{"compound": "Sc3BTe (110)", "space_group": "No. 221", "method": "r2SCAN+rVV10", "surface energy per unit area [J/m2]": 1.41}
{"compound": "CaLa2S3F2 (112)", "space_group": "No. 139", "method": "r²SCAN", "surface energy per unit area [J/m2]": 0.63}
{"compound": "La2RuIr (001)", "space_group": "No. 139", "method": "r2SCAN+rVV10", "surface energy per unit area [J/m2]": 1.17}
{"compound": "ZrCuAu2 (210)", "space_group": "No. 225", "method": "r²SCAN", "surface energy per unit area [J/m2]": 1.52}
{"compound": "beta1-NiZn (110)", "system": "spin-restricted", "method": "PBE", "surface energy per unit area [J/m2]": 1.60}
{"compound": "chalcopyrite NaPN2 (110)", "method": "r²SCAN", "surface energy per unit area [J/m2]": 1.55}
{"compound": "TlCl3", "space_group": "C2/m", "system": "(001) surface", "method": "r2SCAN+rVV10", "surface energy per unit area [J/m2]": 0.09}
{"compound": "SrLaNi2N2 (102)", "space_group": "No. 115", "method": "r²SCAN", "surface energy per unit area [J/m2]": 1.23}
{"compound": "YThH4 (112)", "space_group": "No. 123", "method": "r2SCAN+rVV10", "surface energy per unit area [J/m2]": 1.49}
{"compound": "PaB2 (10-11)", "space_group": "No. 191", "method": "PBE", "surface energy per unit area [J/m2]": 2.30}
{"compound": "Na2TiCl6 (sodium hexachlorotitanate)", "space_group": "No. 162", "system": "(10-12) face", "method": "r2SCAN+rVV10", "surface energy per unit area [J/m2]": 0.16}
{"compound": "BaLa3Sn2 (001)", "space_group": "No. 129", "method": "PBE", "surface energy per unit area [J/m2]": 0.26}
{"compound": "YCuS2 (001)", "space_group": "No. 62", "method": "r2SCAN+rVV10", "surface energy per unit area [J/m2]": 0.73}
{"compound": "BaZnBiSb (100)", "space_group": "No. 139", "method": "r2SCAN+rVV10", "surface energy per unit area [J/m2]": 0.65}
{"compound": "ScAg2Al (110)", "space_group": "No. 225", "method": "r2SCAN+rVV10", "surface energy per unit area [J/m2]": 1.51}
{"compound": "B2 YAg (100)", "method": "r²SCAN", "surface energy per unit area [J/m2]": 1.28}
{"compound": "CaNiN (calcium nickel nitride)", "space_group": "No. 131", "system": "(001) face, spin-restricted", "method": "r²SCAN", "surface energy per unit area [J/m2]": 1.45}
{"compound": "HfAu (001)", "space_group": "No. 129", "method": "PBE", "surface energy per unit area [J/m2]": 1.25}
{"compound": "AuCu3-type YIn3 (100)", "method": "PBE", "surface energy per unit area [J/m2]": 0.77}
{"compound": "Ba2La2Bi3 (100)", "space_group": "No. 199", "system": "alternative termination", "method": "PBE", "surface energy per unit area [J/m2]": 0.57}
{"compound": "AcPdGe2 (001)", "space_group": "No. 71", "method": "r²SCAN", "surface energy per unit area [J/m2]": 0.97}
{"compound": "B2 ZrPd", "space_group": "Pm-3m", "system": "(210) surface", "method": "r2SCAN+rVV10", "surface energy per unit area [J/m2]": 1.98}
{"compound": "BaAuIn (101)", "space_group": "No. 62", "method": "r²SCAN", "surface energy per unit area [J/m2]": 0.47}
{"compound": "CsRb2BN2 (110)", "space_group": "No. 136", "method": "r2SCAN+rVV10", "surface energy per unit area [J/m2]": 0.48}